First-principles data

non-crystalline In–Ga–Zn oxide with [In]:[Ga]:[Zn] = 2:2:1, In atom (bonded to 6 O; 3.41 Å from the defect) at interstitial H (charge +1; as a hydroxyl; nearest metals Ga at 2.3 Å, Ga at 2.5 Å, Ga at 2.5 Å, In at 2.6 Å and Zn at 3.0 Å)
functional: DFT (r2SCAN)
remark: such values missed their lab check, which had only other elements; a learned potential made the glass
indium-115 quadrupolar coupling C_Q: 156 MHz
electric-field-gradient (EFG) asymmetry η: 0.32

amorphous In-Ga-Zn oxide (In:Ga:Zn = 2:1:1), In atom (with a share of the trapped electrons; neighbours O at 2.13, 2.28, 2.32 and 2.37 Å; nearest metal Ga at 2.81 Å; 1.89 Å from the defect) at an O vacancy (charge 0; the missing O was bonded to 2 In and 1 Ga; nearest metals Ga at 1.6 Å, In at 1.9 Å, In at 2.6 Å, Zn at 2.7 Å and Zn at 2.9 Å)
functional: HSE06 on r2SCAN geometries
remark: such values missed their lab check, which had only other elements; a learned potential made the glass; the sign means little, as η is near 1
indium-115 quadrupolar coupling C_Q: -373 MHz
electric-field-gradient (EFG) asymmetry η: 0.96

non-crystalline In–Ga–Zn oxide with [In]:[Ga]:[Zn] = 4:2:3, In atom (bonded to 5 O; 3.25 Å from the defect) at interstitial H (charge +1; as a hydroxyl; nearest metals Zn at 2.2 Å, Zn at 2.6 Å, In at 2.6 Å, In at 2.7 Å and In at 2.8 Å)
functional: DFT (r2SCAN)
remark: such values missed their lab check, which had only other elements; a learned potential made the glass
indium-115 quadrupolar coupling C_Q: 167 MHz
electric-field-gradient (EFG) asymmetry η: 0.39

non-crystalline In–Ga–Zn oxide with [In]:[Ga]:[Zn] = 3:1:2, In atom (bonded to 6 O at 2.09 to 2.28 Å), quenched sample no. 3, free of defects
functional: DFT (r2SCAN)
remark: such values missed their lab check, which had only other elements; a learned potential made the glass
indium-115 quadrupolar coupling C_Q: -147 MHz
electric-field-gradient (EFG) asymmetry η: 0.57

amorphous In-Ga-Zn oxide (In:Ga:Zn = 1:2:1), In atom (bonded to 5 O and 1 H; to 6 O without the defect; 2.05 Å from the defect) at an O vacancy holding one H (charge -1; as H on metal; the missing O was bonded to 2 In and 1 Ga; nearest metals Ga at 1.6 Å, In at 1.9 Å, In at 2.3 Å, In at 3.2 Å and Zn at 3.3 Å)
functional: LAK on r2SCAN geometries
remark: such values missed their lab check, which had only other elements; a learned potential made the glass; metals trap two of the electrons, and in HSE06 such forms are almost never as stable as charge +1
indium-115 quadrupolar coupling C_Q: -137 MHz

non-crystalline In–Ga–Zn oxide with [In]:[Ga]:[Zn] = 5:1:6, In atom (bonded to 5 O; 2.73 Å from the defect) at interstitial H (charge -1; as H on metal; nearest metals Zn at 1.6 Å, Zn at 1.7 Å, In at 2.7 Å, In at 3.4 Å and Ga at 3.6 Å)
functional: DFT (r2SCAN)
remark: such values missed their lab check, which had only other elements; a learned potential made the glass; usually not the lowest form at this charge; includes a lasting rearrangement of the glass
indium-115 quadrupolar coupling C_Q: 138 MHz
electric-field-gradient (EFG) asymmetry η: 0.39

amorphous InGaZnO4, In atom (bonded to 5 O; 3.49 Å from the defect) at an O vacancy (charge +2; the missing O was bonded to 2 Ga and 1 Zn; nearest metals Zn at 1.6 Å, Ga at 2.3 Å, Ga at 2.3 Å, Ga at 2.6 Å and Ga at 3.2 Å)
functional: LAK on r2SCAN geometries
remark: such values missed their lab check, which had only other elements; a learned potential made the glass
indium-115 quadrupolar coupling C_Q: 145 MHz

non-crystalline In–Ga–Zn oxide with [In]:[Ga]:[Zn] = 5:1:3, In atom (bonded to 5 O and 1 H; to 5 O without the defect; 2.06 Å from the defect) at interstitial H (charge -1; as H on metal; nearest metals In at 1.8 Å, In at 2.1 Å, Zn at 2.3 Å, In at 3.2 Å and In at 3.3 Å)
functional: HSE06 on r2SCAN geometries
remark: such values missed their lab check, which had only other elements; a learned potential made the glass; usually not the lowest form at this charge; includes a lasting rearrangement of the glass
indium-115 quadrupolar coupling C_Q: -142 MHz

non-crystalline In–Ga–Zn oxide with [In]:[Ga]:[Zn] = 10:1:1, In atom (bonded to 6 O; 3.66 Å from the defect) at an O vacancy holding one H (charge -1; as H on metal; the missing O was bonded to 4 In; nearest metals In at 2.2 Å, In at 2.2 Å, In at 2.2 Å, In at 2.3 Å and In at 3.6 Å)
functional: HSE06 on r2SCAN geometries
remark: such values missed their lab check, which had only other elements; a learned potential made the glass; it may ionize in a larger cell; metals trap two of the electrons, and in HSE06 such forms are almost never as stable as charge +1
indium-115 quadrupolar coupling C_Q: 163 MHz

amorphous In2O3, In atom (bonded to 5 O; 3.54 Å from the defect) at an O vacancy (charge +2; the missing O was bonded to 4 In; nearest metals In at 2.0 Å, In at 2.4 Å, In at 2.5 Å, In at 2.7 Å and In at 3.2 Å)
functional: DFT (r2SCAN)
remark: such values missed their lab check, which had only other elements; a learned potential made the glass; includes a lasting rearrangement of the glass
indium-115 quadrupolar coupling C_Q: -170 MHz
electric-field-gradient (EFG) asymmetry η: 0.53

a-InZnO (In:Zn = 1:1), In atom (bonded to 5 O and 1 H; to 6 O without the defect; 1.98 Å from the defect) at an O vacancy holding one H (charge +1; as H on metal; the missing O was bonded to 3 In and 1 Zn; nearest metals Zn at 1.9 Å, In at 2.2 Å, In at 2.6 Å, In at 2.7 Å and Zn at 2.7 Å)
functional: HSE06 on r2SCAN geometries
remark: such values missed their lab check, which had only other elements; a learned potential made the glass
indium-115 quadrupolar coupling C_Q: -118 MHz

a-InGaO (In:Ga = 1:1), In atom (bonded to 5 O; 3.19 Å from the defect) at interstitial H (charge +1; as a hydroxyl; nearest metals Ga at 2.4 Å, Ga at 2.5 Å, In at 2.5 Å, In at 2.6 Å and Ga at 3.1 Å)
functional: HSE06 on r2SCAN geometries
remark: such values missed their lab check, which had only other elements; a learned potential made the glass
indium-115 quadrupolar coupling C_Q: -420 MHz

amorphous In-Zn oxide (In:Zn = 2:1), In atom (bonded to 6 O; 3.86 Å from the defect) at interstitial H (charge +1; as a hydroxyl; nearest metals Zn at 2.3 Å, In at 2.6 Å, In at 2.6 Å, Zn at 2.6 Å and In at 2.9 Å)
functional: HSE06 on r2SCAN geometries
remark: such values missed their lab check, which had only other elements; a learned potential made the glass
indium-115 quadrupolar coupling C_Q: -198 MHz

a-InGaO (In:Ga = 3:1), In atom (bonded to 6 O at 2.06 to 2.60 Å), quenched sample no. 4, free of defects
functional: HSE06 on r2SCAN geometries
remark: such values missed their lab check, which had only other elements; a learned potential made the glass
indium-115 quadrupolar coupling C_Q: 250 MHz

a-InGaO (In:Ga = 1:2), In atom (bonded to 6 O; 3.03 Å from the defect) at an O vacancy holding one H (charge -1; as H on metal; the missing O was bonded to 2 In and 1 Ga; nearest metals Ga at 1.5 Å, In at 2.0 Å, In at 2.4 Å, Ga at 3.0 Å and Ga at 3.4 Å)
functional: HSE06 on r2SCAN geometries
remark: such values missed their lab check, which had only other elements; a learned potential made the glass; metals trap two of the electrons, and in HSE06 such forms are almost never as stable as charge +1
indium-115 quadrupolar coupling C_Q: 165 MHz

amorphous In-Ga-Zn oxide (In:Ga:Zn = 4:1:1), In atom (bonded to 5 O; 3.93 Å from the defect) at an O vacancy holding one H (charge +1; as H on metal; the missing O was bonded to 4 In; nearest metals In at 2.0 Å, In at 2.1 Å, In at 2.2 Å, In at 2.8 Å and In at 3.7 Å)
functional: DFT (r2SCAN)
remark: such values missed their lab check, which had only other elements; a learned potential made the glass
indium-115 quadrupolar coupling C_Q: 163 MHz
electric-field-gradient (EFG) asymmetry η: 0.46

a-InZnO (In:Zn = 1:3), In atom (bonded to 5 O and 1 H; to 6 O without the defect; 2.08 Å from the defect) at an O vacancy holding two H (charge 0; as two H on metals; the missing O was bonded to 3 In and 1 Zn; nearest metals In at 2.1 Å, Zn at 2.1 Å, In at 2.2 Å, In at 2.6 Å and Zn at 2.9 Å)
functional: HSE06 on r2SCAN geometries
remark: such values missed their lab check, which had only other elements; a learned potential made the glass
indium-115 quadrupolar coupling C_Q: 218 MHz

non-crystalline In–Ga–Zn oxide with [In]:[Ga]:[Zn] = 2:3:1, In atom (bonded to 5 O; to 6 O without the defect; 2.18 Å from the defect) at an O vacancy (charge +2; the missing O was bonded to 1 In and 2 Ga; nearest metals In at 2.2 Å, Ga at 2.2 Å, Ga at 2.3 Å, In at 3.4 Å and Zn at 3.4 Å)
functional: DFT (r2SCAN)
remark: such values missed their lab check, which had only other elements; a learned potential made the glass
indium-115 quadrupolar coupling C_Q: -188 MHz
electric-field-gradient (EFG) asymmetry η: 0.66